Calculated properties

When the reaction CH3CH(CH2)NC(CH2)NC(CH3)CH3* → CH3CH(CH2)NC(CH2)N* + CH3CCH3* on Ni/Si-terminated NiSi(111) is calculated with optB88-vdW//rev-vdW-DF2 (remark: the same calculation in rev-vdW-DF2 missed its lab check; the surface itself rearranges), the forward barrier Ea,fwd, referenced to the adsorbed reactant is 0.77 eV.

We ran r2SCAN+rVV10 on a surface Zr atom (bonded to 6 O, and to F of the adsorbate; 0.8 Å below the adsorbate-free surface's top heavy atom; one of 2 alike) beside reacted hexafluorobutadiene (split into C4F4 (on O and Zr) and 2 × F (on Zr)) on clean monoclinic ZrO2(-111) slab (surface coverage 0.75 nm⁻²) (remark: other products may be lower) and found that its minimum Zr–O bond length is 2.11 angstrom, its longest Zr-O bond distance is 2.44 angstrom and its Zr–F bond length to the adsorbate is 1.94 angstrom.